LAK on r²SCAN geometries predicts that a Zn atom (bonded to 4 O; 3.42 Å from the defect) at interstitial H (charge +1; as a hydroxyl; nearest metals Zn at 2.4 Å, Zn at 2.5 Å, In at 2.6 Å, Zn at 2.6 Å and Zn at 3.0 Å) in non-crystalline In-Zn oxide of metal composition In:Zn = 2:1 (remark: such values missed their lab check; a learned potential made the glass) has a ⁶⁷Zn quadrupole coupling constant (C_Q) of -10.7 MHz.
r²SCAN predicts that a Ga atom (bonded to 4 O; 2.97 Å from the defect) at interstitial H (charge +1; as a hydroxyl; nearest metals Ga at 2.4 Å, In at 2.5 Å, Ga at 2.5 Å, Ga at 2.8 Å and Ga at 3.0 Å) in amorphous oxide with a metal composition of In:Ga:Zn = 2:3:1 (remark: not checked against measurements; a learned potential made the glass; includes a lasting rearrangement of the glass; without the cell's charged background, about 0.2 eV higher per unit of positive charge; with the core hole its sign may differ) has a Ga 1s BE shift (initial state only) vs. mean Ga BE of the defect-free film of -0.40 eV and a Ga 1s binding energy shift without final-state effects, relative to the same atom in the absence of the defect of 0.01 eV.
PBEsol on r²SCAN geometries predicts that Mn diffusing by the vacancy mechanism in HfC [Fm-3m] (on C's site, paired with a vacancy of C) (remark: not checked against measurements) has a vacancy–solute binding energy, positive for attraction of 0.29 eV.
G0W0@ωB97X-D3(BJ)//ωB97X-D3(BJ) gives gaseous Rh(Me-amd)(CO)2 (name: dicarbonyl(N,N'-dimethylacetamidinato)rhodium) (remark: not checked against measurements) a binding energy of the occupied level numbered 25 from the HOMO, degenerate sets counted once of 29.2 eV and a binding energy of the occupied level numbered 26 from the HOMO, degenerate sets counted once of 34.6 eV.
r²SCAN predicts that interstitial He diffusion in ZrN [Fm-3m] (at the highest saddle for diffusion in three dimensions, He next to 2 Zr and 2 N) has a minimum He-Zr distance of 1.86 angstrom, a minimum He-N distance of 1.88 angstrom, a shortest distance from He to any N site of the undistorted host lattice of 1.62 angstrom and a site-to-site distance d for the He jump of 2.29 angstrom.
PBEsol ΔSCF on HSE06 geometries gives an added Se atom (bonded to 2 Si at 2.29 to 2.30 Å and 1 Al at 2.38 Å; 1.4 Å into the amorphous Si3N4 from the interface at the metal face (0001) of Al0.25Ga0.75N) at an N dangling bond (backed by two Si and one Al) with Se in place of the N (charge +2; 1.4 Å into the amorphous Si3N4 from the interface at the metal face (0001) of Al0.25Ga0.75N) in a stack of Al0.25Ga0.75N/Si3N4 heterostructure formed on the polar surfaces of Al0.25Ga0.75N (remark: atoms' shifts narrowly missed their lab check; one small model of the interface; includes a wider rearrangement of the stack; its carriers may lie in a trap of the stack's own; a bond of the stack has broken) a Se 3d binding energy measured from the Al0.25Ga0.75N valence-band maximum minus that of gaseous H2Se measured from the vacuum level of -8.49 eV.
DD-r²SCAN gives Zn on Ga's site next to interstitial Li in β-Ga2O3 [C2/m] (in its lowest form at each charge) (remark: not checked against measurements) an ε(2+/1+) − Ev of 1.14 eV, a pressure coefficient of the (+2/+1) charge transition level with respect to the valence band edge of -21 meV/GPa and a pressure coefficient of EC − ε(+2/+1) of 66 meV/GPa.
GGA-PBEsol gives interstitial Ni in CaF2 [Fm-3m] (in the lowest form on its migration path) (remark: a rival form or path lies close; the supercell may bias an open shell's anisotropy; not checked against measurements) a lowest principal value of the elastic dipole tensor for q = +2, EF = E_VBM (positive = expansive) of 8.0 eV, a median eigenvalue of Pij for q = +2 and EF = Ev (positive = lattice expansion) of 8.0 eV and a maximum eigenvalue of the elastic dipole tensor Pij for q = +2 and EF = E_VBM (positive = expansive) of 15.2 eV.
harmonic transition-state theory on optB88-vdW//rev-vdW-DF2 gives the reaction Cu(iPr-amd)* → Cu(CH3CH(CH2)NC(CH3)NCH(CH3)CH3)* + H* on Al-terminated θ-CuAl2(001) precovered with 1.1 iPr-amd per nm² (1.83 nm² cell, iPr-amd: N,N'-diisopropylacetamidinate) (remark: the same calculation in rev-vdW-DF2 missed its lab check on clean surfaces' barriers; may be too fast, as any rise to the separated fragments isn't counted) a log10(k1/s⁻¹), forward step, T = 200 °C of -3.7, a log10(k1/s⁻¹), forward step, T = 300 °C of -1.0, a log10(k1/s⁻¹), forward step, T = 400 °C of 1.0 and a log10 of the reactive uptake coefficient at 300 °C, excluding site blocking by the layer of 0.0.
r²SCAN predicts that an O atom (bonded to 3 In and 1 Zn; 3.07 Å from the defect) at interstitial H (charge -1; as a hydroxyl; nearest metals In at 2.6 Å, Zn at 2.6 Å, Zn at 2.6 Å, In at 2.7 Å and In at 2.8 Å) in amorphous oxide with a metal composition of In:Ga:Zn = 2:1:2 (remark: such values missed their lab check; a learned potential made the glass; it may ionize in a larger cell; metals trap two of the electrons, and in HSE06 such forms are almost never as stable as charge +1) has a ¹⁷O quadrupolar coupling constant C_Q of -2.63 MHz and a ηQ of 0.14.
RPBE predicts that the B–vacancy complex in Ni [Fm-3m] (ferromagnetic, B next to 8 Ni) has a minimum B-Ni distance of 2.13 angstrom and an off-center displacement of B from the vacancy at the nearest ideal Ni site of 0.54 angstrom.
PBEsol on HSE06 geometries predicts that the K(Ga) defect in wurtzite GaN (charge +1, spin 3/2, about Cs symmetry, nucleus: Ga with 4 N at 1.92 to 1.94 Å, 1.94 Å from the atom with the most spin, mean of 4 alike) (remark: a state with opposed spins is lower; the ground state is unsure; the isotropic part lacks core polarization) has an A_iso(⁶⁹Ga) of -24.4 MHz and a dipolar hyperfine coupling T(⁶⁹Ga) (A∥ = A_iso + 2T) of 0.68 MHz.